Computed values

formula	case	theory	remark	initial-state Ga 1s core-level shift (CLS) from the mean Ga binding energy in the defect-free film [eV]	Ga 1s binding energy shift without final-state effects, relative to the same atom in the absence of the defect [eV]
amorphous InGaZnO4 with a low mass density of 4.75 g cm⁻³	Ga atom (with a share of the trapped electrons; neighbours O at 1.84, 1.93 and 1.95 Å; nearest metal Zn at 2.40 Å; 3.74 Å from the defect) at an O vacancy holding one H (charge -1; as H on metal; the missing O was bonded to 1 Ga and 3 Zn; nearest metals Ga at 1.7 Å, Zn at 1.8 Å, Zn at 2.1 Å, Ga at 3.7 Å and In at 3.7 Å)	r2SCAN meta-GGA	not checked against measurements; a learned potential made the glass; it may ionize in a larger cell; metals trap two of the electrons, and in HSE06 such forms are almost never as stable as charge +1; without the cell's charged background, about 0.2 eV higher per unit of positive charge; with the core hole its sign may differ	-0.45	-0.19
amorphous In-Ga mixed oxide with a molar In-to-Ga ratio of 1:1	Ga atom (neighbours O at 1.89, 1.89, 1.93 and 1.97 Å; H at 1.65 Å; nearest metal Ga at 3.00 Å; 1.65 Å from the defect) at interstitial H (charge -1; as H on metal; nearest metals Ga at 1.7 Å, Ga at 2.2 Å, In at 2.3 Å, In at 2.9 Å and Ga at 3.1 Å)	r2SCAN meta-GGA	not checked against measurements; a learned potential made the glass; usually not the lowest form at this charge; includes a lasting rearrangement of the glass; without the cell's charged background, about 0.2 eV higher per unit of positive charge; with the core hole its sign may differ	-0.41	-0.33